Calculated properties

According to DFT-r2SCAN, orthorhombic intermetallic Ba2Ag5In5 [Amm2, no. 38] has a width of hyperbolic range of 0.00 eV and a mean interband ε2 from 800 to 2500 nm of 41. According to DFT-r2SCAN, monoclinic intermetallic Mg2Rh4Zn3 [C2/m, no. 12] has a width of hyperbolic range of 0.00 eV and a mean interband ε2 from 800 to 2500 nm of 45. At the DFT-r2SCAN level, orthorhombic intermetallic PrPd2Al [Pnma, no. 62] shows a width of hyperbolic range of 0.00 eV and a mean interband ε2 from 800 to 2500 nm of 38. At the DFT-r2SCAN level, tetragonal intermetallic La5Ru2Ga [I4/mcm, no. 140] shows a width of hyperbolic range of 0.00 eV and a mean interband ε2 from 800 to 2500 nm of 48. At the DFT-r2SCAN level, Y3PtO [Cmcm] shows a width of hyperbolic range of 0.00 eV and a mean interband ε2 from 800 to 2500 nm of 26. According to DFT-r2SCAN, rhombohedral intermetallic CaNi2Ga [R-3m, no. 166] has a width of hyperbolic range of 0.34 eV and a mean interband ε2 from 800 to 2500 nm of 11. At the DFT-r2SCAN level, tetragonal intermetallic Y6CuAl2 [P4_2/mnm, no. 136] shows a width of hyperbolic range of 0.00 eV and a mean interband ε2 from 800 to 2500 nm of 40. At the DFT-r2SCAN level, rhombohedral intermetallic CaScAu4Zn2 [R-3m, no. 166] shows a width of hyperbolic range of 0.00 eV and a mean interband ε2 from 800 to 2500 nm of 37. At the DFT-r2SCAN level, Mg3Ag4Ga2 [C2/m] shows a width of hyperbolic range of 0.00 eV and a mean interband ε2 from 800 to 2500 nm of 45. At the r²SCAN+rVV10 level, tetragonal tantalum sulfide (Ta2S) [P4/nmm, no. 129] shows a width of hyperbolic range of 0.00 eV and a mean interband ε2 from 800 to 2500 nm of 46. According to DFT-r2SCAN, rhombohedral intermetallic La6CoNiAg2 [R-3, no. 148] has a width of hyperbolic range of 0.00 eV and a mean interband ε2 from 800 to 2500 nm of 42. At the DFT-r2SCAN level, Zr4AuAs [P4/mcc] shows a width of hyperbolic range of 0.00 eV and a mean interband ε2 from 800 to 2500 nm of 44. According to DFT-r2SCAN, tetragonal intermetallic BaAu2Al2 [I4/mmm, no. 139] has a width of hyperbolic range of 0.00 eV and a mean interband ε2 from 800 to 2500 nm of 17. At the DFT-r2SCAN level, B11 TiAg shows a width of hyperbolic range of 0.00 eV and a mean interband ε2 from 800 to 2500 nm of 29. At the DFT-r2SCAN level, monoclinic intermetallic Sr2Pd3Ga2 [C2/m, no. 12] shows a width of hyperbolic range of 0.00 eV and a mean interband ε2 from 800 to 2500 nm of 29. According to DFT-r2SCAN, orthorhombic intermetallic TiPt2Zn2 [Cmmm, no. 65] has a width of hyperbolic range of 0.00 eV and a mean interband ε2 from 800 to 2500 nm of 30. At the DFT-r2SCAN level, tetragonal intermetallic ScHfZnGa [P4mm, no. 99] shows a width of hyperbolic range of 0.00 eV and a mean interband ε2 from 800 to 2500 nm of 29. According to DFT-r2SCAN, Ca2CuAu3 [Fmmm] has a width of hyperbolic range of 0.29 eV and a mean interband ε2 from 800 to 2500 nm of 13. At the DFT-r2SCAN level, tetragonal intermetallic Mg2GaSn3 [P4/mmm, no. 123] shows a width of hyperbolic range of 0.00 eV and a mean interband ε2 from 800 to 2500 nm of 50. According to DFT-r2SCAN, ScMgInGa [Pmmm] has a width of hyperbolic range of 0.00 eV and a mean interband ε2 from 800 to 2500 nm of 22. At the DFT-r2SCAN level, orthorhombic intermetallic CaMg12Zn5 [Immm, no. 71] shows a width of hyperbolic range of 0.00 eV and a mean interband ε2 from 800 to 2500 nm of 64. At the DFT-r2SCAN level, tetragonal intermetallic Ta6MnRu [I4/mmm, no. 139] shows a width of hyperbolic range of 0.00 eV and a mean interband ε2 from 800 to 2500 nm of 36. At the DFT-r2SCAN level, tetragonal intermetallic ScInGa2 [P4/mmm, no. 123] shows a width of hyperbolic range of 0.00 eV and a mean interband ε2 from 800 to 2500 nm of 29. At the DFT-r2SCAN level, rhombohedral intermetallic YPd4GaAl2 [R-3m, no. 166] shows a width of hyperbolic range of 0.00 eV and a mean interband ε2 from 800 to 2500 nm of 43.